Crystal & Symmetry & Case & Method & Spin population summed over all Au atoms [electrons] & Spin population summed over all C atoms [electrons] & Spin population summed over all Si atoms [electrons] \\
\hline
3C-SiC & F4̄3m & gold on the silicon site, 3C host, spin-1/2 center in the +2 charge state, symmetry close to C_3v & PBEsol on HSE06 geometries & 0.17 & 0.72 & 0.11 \\